## 3-atom Mg cluster on hydroxylated α-Al2O3(0001), with 15.3 bridging OH per nm², before reaction with the surface
rev-vdW-DF2 results
remark: the same calculation in r2SCAN+rVV10 missed its lab check; may include a change of the surface itself; the flat form isn't level
energy of the heaped or upright form less the flat-lying form: -0.48 eV

## adsorbed iron cluster of 2 atoms on clean RuO2(110), before reaction with the surface
r2SCAN+rVV10 results
remark: this method missed its lab check; the slab's magnetism may be an artefact
energy of the heaped or upright form less the flat-lying form: 2.59 eV

## Au_4/TiO2(110) (rutile, clean surface), before reaction with the surface
rev-vdW-DF2 results
remark: the same calculation in r2SCAN+rVV10 missed its lab check; depends on the slab's thickness
energy of the heaped or upright form less the flat-lying form: 0.39 eV

## Zn_n cluster (n = 3) adsorbed on a 1T-phase SnS2 monolayer, before reaction with the surface
DFT-PBEsol results
remark: the same calculation in r2SCAN+rVV10 missed its lab check; the flat form isn't level
energy of the heaped or upright form less the flat-lying form: 0.00 eV

## a 3-atom Ag cluster on α-cristobalite SiO2(101) with 2.4 OSiMe3 and 2.4 OH per nm², unreacted with the surface
r2SCAN+rVV10 results
remark: this method missed its lab check; may include a change of the surface itself; an atom lies within the surface; the flat form isn't level
energy of the heaped or upright form less the flat-lying form: -0.14 eV

## a 4-atom Sb cluster on bare Ge(100), with buckled dimers (p(2×2)), unreacted with the surface
DFT-PBEsol results
remark: the same calculation in r2SCAN+rVV10 missed its lab check
energy of the heaped or upright form less the flat-lying form: 0.33 eV

## 3-atom Co cluster on bare hexagonal La2O3(0001), before reaction with the surface
rev-vdW-DF2 results
remark: the same calculation in r2SCAN+rVV10 missed its lab check
energy of the heaped or upright form less the flat-lying form: 0.65 eV

## cluster of 2 bismuth atoms on hydroxylated monoclinic HfO2(-111) with terminal and bridging OH densities of 2.3 and 2.3 per nm², before reaction with the surface
DFT-PBEsol results
remark: the same calculation in r2SCAN+rVV10 missed its lab check
energy of the heaped or upright form less the flat-lying form: 0.42 eV

## rhenium cluster (n = 6) on a monolayer MoSe2 support, before reaction with the surface
rev-vdW-DF2 results
remark: the same calculation in r2SCAN+rVV10 missed its lab check
energy of the heaped or upright form less the flat-lying form: -2.87 eV

## a 5-atom Co cluster on θ-TaN(0001), with a full layer of NH in the places of the next N, unreacted with the surface
DFT-PBEsol results
remark: the same calculation in r2SCAN+rVV10 missed its lab check; rests on an intact structure that is metastable against reacting with the surface; an idealized termination
energy of the heaped or upright form less the flat-lying form: -0.73 eV

## adsorbed titanium cluster of 5 atoms on clean RuAl(110), before reaction with the surface
DFT-PBEsol results
remark: the same calculation in r2SCAN+rVV10 missed its lab check
energy of the heaped or upright form less the flat-lying form: 2.96 eV

## magnesium cluster containing 4 atoms, supported on ruthenium(0001), before reaction with the surface
r2SCAN+rVV10 results
remark: this method missed its lab check; the program warned about an electronic state
energy of the heaped or upright form less the flat-lying form: 1.67 eV

## zinc cluster containing 6 atoms, supported on silver(111), before reaction with the surface
DFT-PBEsol results
remark: the same calculation in r2SCAN+rVV10 missed its lab check
energy of the heaped or upright form less the flat-lying form: 0.07 eV

## a 4-atom Ti cluster on bare CoSi2(111), ending in a Si-Co-Si trilayer, unreacted with the surface
r2SCAN+rVV10 results
remark: this method missed its lab check; the flat form isn't level
energy of the heaped or upright form less the flat-lying form: 4.56 eV

## iron cluster containing 4 atoms, supported on platinum(111), before reaction with the surface
r2SCAN+rVV10 results
remark: this method missed its lab check; includes a change of the slab's own moment
energy of the heaped or upright form less the flat-lying form: 1.14 eV

## Mn_3/ZnO(10-10) (wurtzite, bare surface), before reaction with the surface
rev-vdW-DF2 results
remark: the same calculation in r2SCAN+rVV10 missed its lab check; rests on an intact structure that is metastable against reacting with the surface
energy of the heaped or upright form less the flat-lying form: 0.10 eV

## a 4-atom Zn cluster on bare tetragonal W2N(001), of the β-Mo2N type, unreacted with the surface
RPBE results
remark: the same calculation in r2SCAN+rVV10 missed its lab check; the surface is metastable, as it has a lower form
energy of the heaped or upright form less the flat-lying form: 1.08 eV

## ruthenium cluster (n = 4) on a monolayer MoTe2 support, before reaction with the surface
rev-vdW-DF2 results
remark: the same calculation in r2SCAN+rVV10 missed its lab check; rests on an intact structure that is metastable against reacting with the surface; the flat form isn't level
energy of the heaped or upright form less the flat-lying form: -0.49 eV